Task: estimate the RPA@r2SCAN result for hexagonal barium fluoride.
Answer: total energy relative to the CaF₂-type structure 97.28 meV per atom

Task: estimate the HSE06 result for Ni2In-type calcium fluoride in P6<sub>3</sub>/mmc, No. 194 (remark: doubtful: it includes the strain energy of another functional's geometry).
Answer: total energy relative to the CaF₂-type structure 216.6 meV per atom